Simulation summary

* TS3 (GeCl2(OH)-OGeH3 + HF, Ge–O cleavage path, GeO2 cluster model, aq.), 3 further explicit waters, etchant at 1 mol/L, associative path; at this point: Ge-O breaks: ωB97M-V/SMD//B3LYP-D4 (remark: the vibrations don't confirm a saddle) net atomic charge of the germanium centre from intrinsic atomic orbitals 1.49 e, IAO atomic charge on the departing O atom -0.85 e
* second transition state in the aqueous cleavage of the Ge-Ge bond of Ge(GeH3)(SiH3)(OH)-GeH3 (a cluster model of SiGe) by F⁻, 3 further explicit waters, etchant at 1 mol/L, direct path with no adduct; at this point: H transfer: ωB97M-V/SMD//B3LYP-D4 net atomic charge of the germanium centre from intrinsic atomic orbitals 0.91 e, IAO atomic charge on the departing Ge atom -0.08 e
* GeHF2-SiH3 cluster model of SiGe at the third transition state of germanium–silicon bond scission by OH⁻ in water, 3 further explicit waters, etchant at 1 mol/L, associative path; at this point: H transfer: ωB97M-V/SMD//B3LYP-D4 net atomic charge of the germanium centre from intrinsic atomic orbitals 1.59 e, IAO atomic charge on the departing Si atom -0.10 e
* second intermediate in the aqueous cleavage of the Ge-Ge bond of Ge(GeH3)(OH)2-GeH3 (a cluster model of germanium) by OH⁻, 3 further explicit waters, etchant at 1 mol/L, associative path; at this point: with the bond broken and a new group on the center: ωB97M-V/SMD//B3LYP-D4 net atomic charge of the germanium centre from intrinsic atomic orbitals 1.34 e, IAO atomic charge on the departing Ge atom -0.40 e
* fourth intermediate in the aqueous oxidation of the Ge-Si bond of GeH(OH)2-SiH3 (a cluster model of SiGe) by H2O2, 3 further explicit waters, etchant at 1 mol/L, multistep oxidation; at this point: with the bond broken and nothing in its place: ωB97M-V/SMD//B3LYP-D4 net atomic charge of the germanium centre from intrinsic atomic orbitals 0.49 e, IAO atomic charge on the departing Si atom 1.03 e
* third transition state in the aqueous cleavage of the Ge-Si bond of Ge(SiH3)(OH)2-SiH3 (a cluster model of SiGe) by water (helped by ethylenediamine), 3 further explicit waters, etchant at 1 mol/L, associative path; at this point: H transfer: ωB97M-V/SMD//B3LYP-D4 net atomic charge of the germanium centre from intrinsic atomic orbitals 1.29 e, IAO atomic charge on the departing Si atom -0.04 e
* the second intermediate in the aqueous oxidation of the Ge-Si bond of GeHF2-SiH3 (a cluster model of SiGe) by HO2⁻, 3 further explicit waters, etchant at 1 mol/L, multistep oxidation; at this point: with the bond broken and nothing in its place: ωB97M-V/SMD//B3LYP-D4 net atomic charge of the germanium centre from intrinsic atomic orbitals 0.58 e, IAO atomic charge on the departing Si atom 1.01 e
* intermediate in the aqueous cleavage of the Ge-Ge bond of Ge(GeH3)(OH)2-GeH3 (a cluster model of germanium) by water (helped by H3PO4), 3 further explicit waters, etchant at 1 mol/L, direct path with no adduct; at this point: with the bond broken and a new group on the center: ωB97M-V/SMD//B3LYP-D4 net atomic charge of the germanium centre from intrinsic atomic orbitals 1.33 e, IAO atomic charge on the departing Ge atom -0.36 e
* second intermediate species formed when an aqueous OH⁻ ion breaks the germanium–silicon bond of the SiGe model compound GeH2(OH)-SiH3, 3 further explicit waters, etchant at 1 mol/L, associative path; at this point: with the bond broken and a new group on the center: ωB97M-V/SMD//B3LYP-D4 net atomic charge of the germanium centre from intrinsic atomic orbitals 1.16 e, IAO atomic charge on the departing Si atom -0.29 e
* intermediate in the aqueous cleavage of the Ge-Ge bond of GeH2(GeH3)-GeH3 (a cluster model of germanium) by water (helped by ethylenediamine), 3 further explicit waters, etchant at 1 mol/L, direct path with no adduct; at this point: with the bond broken and a new group on the center: ωB97M-V/SMD//B3LYP-D4 net atomic charge of the germanium centre from intrinsic atomic orbitals 0.67 e, IAO atomic charge on the departing Ge atom -0.39 e, Wiberg bond index (WBI) for the new Ge-O bond 0.71
* intermediate in the aqueous cleavage of the Ge-F bond of [GeF5-F]²⁻ by water, 3 further explicit waters, in pure water, dissociative path; at this point: with the bond broken and nothing in its place: ωB97M-V/SMD//B3LYP-D4 (remark: continuum solvation is poor at so high a charge) net atomic charge of the germanium centre from intrinsic atomic orbitals 1.97 e, IAO atomic charge on the departing F atom -0.71 e
* fourth transition state in the aqueous cleavage of the Ge-Ge bond of GeH(OH)2-GeH3 (a cluster model of germanium) by F⁻, 3 further explicit waters, etchant at 1 mol/L, associative path; at this point: H transfer: ωB97M-V/SMD//B3LYP-D4 net atomic charge of the germanium centre from intrinsic atomic orbitals 1.50 e, IAO atomic charge on the departing Ge atom -0.12 e
* third transition state in the aqueous oxidation of the Ge-Si bond of Ge(GeH3)(SiH3)(OH)-SiH3 (a cluster model of SiGe) by H2O2, 3 further explicit waters, etchant at 1 mol/L, multistep oxidation; at this point: Ge-O forms and O-O breaks: ωB97M-V/SMD//B3LYP-D4 net atomic charge of the germanium centre from intrinsic atomic orbitals 0.02 e, IAO atomic charge on the departing Si atom 1.02 e, Wiberg bond index of the forming Ge–O bond 0.13
* the third transition state in the aqueous cleavage of the Ge-Ge bond of Ge(GeH3)F2-GeH3 (a cluster model of germanium) by OH⁻, 3 further explicit waters, etchant at 1 mol/L, associative path; at this point: H transfer: ωB97M-V/SMD//B3LYP-D4 net atomic charge of the germanium centre from intrinsic atomic orbitals 1.41 e, IAO atomic charge on the departing Ge atom -0.12 e
* second intermediate in the aqueous oxidation of the Ge-Si bond of Ge(OSiH3)2(SiH3)-SiH3 (a cluster model of SiGe under its native oxide) by HO2⁻, 3 further explicit waters, etchant at 1 mol/L, multistep oxidation; at this point: with the bond broken and nothing in its place: ωB97M-V/SMD//B3LYP-D4 net atomic charge of the germanium centre from intrinsic atomic orbitals 0.42 e, IAO atomic charge on the departing Si atom 1.01 e
* TS2 for aqueous Ge–Sn hydrolysis of GeH3-SnH3 (GeSn cluster model) by H2O, 3 further explicit waters, in pure water, direct path with no adduct; at this point: H transfer: ωB97M-V/SMD//B3LYP-D4 net atomic charge of the germanium centre from intrinsic atomic orbitals 0.82 e, IAO atomic charge on the departing Sn atom 0.10 e